Formula & Space group & Case & Functional & Remark & Result \\
\hline
SnCd₄S₄Se & R3m & (112̄0) surface plane, film 7.8 angstroms in thickness & DFT-LDA & doubtful: it includes the strain energy of another functional's geometry & surface energy 0.73 J/m² \\
HgCsBrCl₂ & P2₁/m & - & DFT (PBEsol) & - & transverse speed of sound in a polycrystal 0.879 km/s; elastic Debye temperature 88.26 K \\
ZnAgNiLa₂ & P2₁/m & - & r2SCAN meta-GGA & - & lattice constant a 7.375 Å; lattice constant b 4.549 Å; lattice constant c 7.593 Å; density 7.189 g/cm³; mean distance to the nearest neighbour 2.674 Å; β of the conventional cell 112.4 ° \\
Zn₅PdSc₂ & P2₁/m & - & r2SCAN+D3(BJ) & - & density of states within about 0.4 eV of the Fermi level 0.423 states/eV per atom \\
ordered In₀.₅Al₀.₅P₀.₈₇₅As₀.₁₂₅ & Pm & - & r2SCAN meta-GGA & - & lattice constant a 6.996 Å; lattice constant b 4.033 Å; lattice constant c 13.42 Å \\
Cu₂La₂O₅ & Pbam & (100) surface plane, film 8.1 angstroms in thickness & r2SCAN meta-GGA & - & mean distance to the nearest neighbour 2.028 Å; distance between the film's outermost nuclei 7.984 Å; shortest distance between two atoms 1.870 Å \\
A15 SnV₃ & - & Mo_V, doped with 16.7% molybdenum & WC & - & density of states within about 0.4 eV of the Fermi level 1.208 states/eV per atom \\
Zr3Pt2AuAl3 & P-62m & (10-10) surface, 11.8 Å film & r2SCAN meta-GGA & - & work function 3.65 eV \\
ZrPt2S2Te4 & P3m1 & - & MS0 & - & density of states within about 0.4 eV of the Fermi level 0.392 states/eV per atom \\
HfTiAsP & P-3m1 & Ge substituting for As, 1 in 8 & mBEEF & doubtful: it includes the strain energy of another functional's geometry & substitution energy 1.11 eV \\
Ni₂YCaAs₂ & P3̄m1 & Zr_Ca, 1/4 substitution & r2SCAN meta-GGA & - & lattice constant a 4.013 Å; lattice constant c 7.772 Å; mean distance from the doped site to its 12 nearest neighbours 2.996 Å; change in volume per atom -3.371 % \\
Ni₃Pd₂Co₂ & Imm2 & (100) surface plane, film 6.4 angstroms in thickness & DFT-LDA & - & magnetic moment 0.93 μB per atom \\